DFT results

We ran EAM (force field) on L12 TiPd3 (remark: without LO-TO splitting) and found that its highest Γ-point phonon frequency is 249 cm⁻¹.

When Na2Pb2S3 (space group C2/m) (-0.75% uniaxial strain along [001]) is calculated with GGA-PBEsol, the ΔE vs. the undeformed cell is 0.135 meV/atom and the uniaxial stress (tension positive) is -0.203 GPa.

We ran TM on Fe2Co3Sn (space group No. 164) (using the Fe2Co3Ge cell parameters) and found that its DOS within ~0.2 eV of E_F is 0.745 states/eV per atom, its degree of spin polarisation around E_F is -57.50 % and its maximum local spin moment is 2.774 μB.

When Ti2Ag (space group No. 139) (uniaxial [001] strain of -1.5%) is calculated with GGA-PBEsol, the lowest ω_opt(Γ) (< 0 if imaginary) is 135.0 cm⁻¹.

We ran HSE on Na4H2ClBr (space group P2/m) (at 6 GPa) and found that its lowest ω_opt(Γ) (< 0 if imaginary) is 68.27 cm⁻¹.

We ran GGA-PBEsol on Rb2K2SeS (space group No. 31) (-0.5% isotropic strain within the (010) plane) and found that its theoretical bandgap energy is 2.11 eV.

When Ta2Nb2CN (space group P-3m1) is calculated with r2SCAN+SOC, the DOS within ~0.2 eV of E_F is 0.365 states/eV per atom.

When L12-ordered Au3Cu (sheared by +3.6% between the [110] and [001] axes) is calculated with EAM (force field), the lowest ω_opt(Γ) (< 0 if imaginary) is 80.71 cm⁻¹.

When BaAuZn3 (space group No. 107) is calculated with r²SCAN, the ρλ figure of merit for c-axis transport is 24.68 10⁻¹⁶ Ω m².

We ran r2SCAN+rVV10 on FePt2Ni (space group No. 123) (+1% biaxial (001) strain at constant perpendicular cell length) and found that its theoretical bandgap energy is 0.00 eV.

When Nb4WCN4 (space group No. 187) is calculated with PET-OMat-S (machine-learned potential), the lowest ω_opt(Γ) (< 0 if imaginary) is 87.75 cm⁻¹.

We ran HSE12 on Ba2PbO4 (space group Pbam) (remark: without LO-TO splitting) and found that its highest Γ-point phonon frequency is 551 cm⁻¹.

We ran HSE on La4Pd2Zn2BC (space group No. 139) (uniaxial ε_[100] = +2.4%, ε_⊥ = 0) and found that its theoretical bandgap energy is 0.00 eV.

We ran SevenNet-0 (machine-learned potential) on BaAu2Sn (space group No. 166) and found that its C44 is 20.21 GPa, its ν_VRH is 0.368, its polycrystalline longitudinal elastic wave velocity v_l is 2.774 km s⁻¹, its S-wave velocity of the polycrystalline material is 1.268 km s⁻¹ and its elastic Debye temperature θ_D is 139.3 K.

When Nb4C3N (space group No. 65) is calculated with TM, the volume is 11.0 Å^3/atom.

When RaPbSe2 (space group No. 166) is calculated with SOGGA, the elastic Debye temperature θ_D is 178.5 K.